DFT results

Within r2SCAN+rVV10, the reaction Zn-O + H2 → Zn-H + H-O of one molecule with one Zn-O bond in InGaZnO$_{4}$ (amorphous) (at one 2.05 Å bond picked as typical, with the attacked Zn bonded to 5 O, and the leaving O to 2 In and 2 Zn at angles of 94°, 101° and 118° to the bond, with the molecule beside it, before it reacts) (remark: a learned potential made the glass) is found to have a Zn–O distance (attacked atom to leaving atom) of 2.09 Å, a Zn–H distance (attacked atom to the molecule's attacking atom) of 2.69 Å, a H–H separation between the attacking and transferring atoms of the molecule of 0.75 Å and an interatomic distance between the departing O and the migrating H of 2.38 Å.